Relaxed structures from a DFT study of C on O's site next to Sr on Hf's site in HfZrO4 (Pc); polar orthorhombic phase, Hf and Zr in alternate (001) planes, on the O site with 2 Hf and 1 Zr at a mean 2.11 Å

They can include metastable forms, forms that only their symmetry keeps from distorting, and reference structures, such as a clean host or a free molecule. Many lattices were held, and may come from another functional. Learned potentials proposed many of the starting structures, and made any amorphous part.

A supercell with the defect (1 C, 23 Hf, 95 O, 1 Sr and 24 Zr atoms, charge -1, net moment 1 μB), relaxed in HSE06:
144
Lattice="-5.2731 -10.1022 5.0861 -5.25 5.0511 -10.1482 5.2808 -5.0511 -10.1641" pbc="T T T"
Zr -0.115 -1.184 -17.778
O -1.338 -4.828 -16.485
O -1.356 0.204 -16.508
O -0.628 -2.146 -15.936
Hf -2.406 -1.155 -15.258
Hf -2.479 -6.169 -15.226
Hf 0.202 -3.869 -15.239
O -1.188 -4.856 -13.985
O -3.828 -0.184 -13.972
O -1.182 0.215 -13.967
O -3.805 -5.268 -13.884
O -1.91 -2.176 -13.456
O -4.563 -7.933 -13.401
O -1.91 -7.229 -13.416
O 0.72 -2.874 -13.427
O -4.496 -2.796 -13.106
Zr -2.79 -8.895 -12.7
Zr -5.412 -6.2 -12.701
Zr -0.159 -6.201 -12.699
Zr -2.811 -3.857 -12.671
Zr 2.502 -3.861 -12.711
Zr -0.165 -1.197 -12.721
Zr -2.776 1.183 -12.682
O -4.01 -10.277 -11.424
O -1.394 -9.915 -11.428
O -4.045 -5.239 -11.357
O 1.24 -5.224 -11.446
O -1.398 -4.859 -11.422
O 3.887 -4.858 -11.433
O -4.029 -0.174 -11.393
O -1.425 0.176 -11.41
O -3.336 -7.906 -10.866
O -5.98 -7.243 -10.864
O -0.699 -7.222 -10.864
O 1.921 -2.855 -10.905
O -0.72 -2.185 -10.881
O -3.341 2.195 -10.868
O -5.954 -2.152 -10.766
O -3.294 -2.903 -10.73
Hf -2.435 -11.288 -10.16
Hf -5.07 -8.919 -10.169
Hf 0.195 -8.93 -10.165
Hf -2.447 -6.214 -10.157
Hf 2.867 -6.22 -10.175
Hf 0.196 -3.852 -10.198
Hf -5.07 -3.856 -10.122
Hf -2.454 -1.19 -10.129
Hf -5.078 1.176 -10.128
O 1.49 -5.192 -8.956
O -3.832 -10.304 -8.917
O -1.184 -9.937 -8.931
O -6.441 -4.869 -8.856
O 4.096 -4.879 -8.908
O -1.21 -4.816 -8.921
O -3.83 -0.193 -8.876
O -6.451 0.176 -8.867
O -1.197 0.186 -8.876
O -3.815 -5.249 -8.832
O -1.905 -12.311 -8.403
O 0.718 -7.957 -8.371
O -4.56 -7.922 -8.361
O -1.884 -7.253 -8.4
O 3.39 -7.237 -8.411
O 0.706 -2.874 -8.377
O -7.193 -7.221 -8.32
O -4.549 -2.906 -8.267
O -7.196 -2.174 -8.315
O -1.942 -2.173 -8.305
O -4.527 2.171 -8.344
Zr -0.069 -6.202 -7.811
Zr -2.791 -8.941 -7.682
Zr -0.129 -11.257 -7.582
Zr 2.495 -8.925 -7.611
Zr -5.407 -6.234 -7.593
Zr -8.045 -3.855 -7.572
Zr -2.815 -3.873 -7.574
Zr 2.503 -3.862 -7.618
Zr -5.427 -1.174 -7.591
Zr -0.168 -1.226 -7.603
Zr -2.776 1.167 -7.602
O 1.348 -10.383 -6.412
O -4.103 -10.313 -6.354
O -1.538 -10.039 -6.445
O 1.267 -5.177 -6.392
O -9.3 -5.237 -6.318
O -4.071 -5.247 -6.26
O -1.316 -5.048 -6.313
O -6.676 -4.874 -6.315
O -4.021 -0.197 -6.332
O -1.399 0.155 -6.324
O 2.042 -7.782 -5.956
C -0.994 -6.384 -5.856
O -0.715 -12.297 -5.781
O -3.332 -8.016 -5.848
O -5.976 -7.263 -5.803
O -3.346 -2.881 -5.773
O 1.907 -2.837 -5.785
O -0.75 -2.28 -5.813
O -6 -2.168 -5.791
O -3.33 2.184 -5.81
O -8.594 -2.886 -5.736
Hf 0.189 -13.963 -5.068
Hf -2.472 -11.28 -5.072
Hf -5.117 -8.984 -5.112
Sr 0.011 -8.675 -5.111
Hf -7.715 -6.229 -5.065
Hf -5.122 -3.825 -5.053
Hf -2.45 -1.179 -5.064
Hf 0.199 -3.918 -5.043
Hf -2.847 -6.439 -4.736
O -3.918 -10.287 -3.811
O -9.095 -5.249 -3.804
O -6.5 -4.857 -3.806
O -1.3 -4.791 -3.756
O -3.819 -0.151 -3.833
O -1.182 0.172 -3.821
O -1.363 -9.998 -3.725
O -3.956 -5.105 -3.703
O -4.398 -7.739 -3.475
O -1.927 -12.32 -3.283
O -7.157 -7.252 -3.277
O 0.704 -2.875 -3.272
O -4.558 -2.796 -3.283
O -1.89 -7.294 -3.155
O -1.937 -2.122 -3.246
Zr -2.804 -9.017 -2.5
Zr -5.462 -6.195 -2.512
Zr -0.183 -6.185 -2.495
Zr -2.783 -3.806 -2.504
Zr -0.139 -1.172 -2.537
O -4.06 -10.29 -1.247
O -1.409 -9.906 -1.209
O -4.048 -5.233 -1.242
O -1.428 -4.85 -1.215
O -5.986 -7.27 -0.76
O -3.368 -7.912 -0.715
O -3.356 -2.835 -0.705
O -0.707 -2.203 -0.746
Hf -2.44 -11.29 0.035
Hf -5.084 -8.915 0.038
Hf -2.468 -6.23 0.022
O -3.846 -5.227 1.239
O -3.827 -10.275 1.276
O -4.57 -7.925 1.83
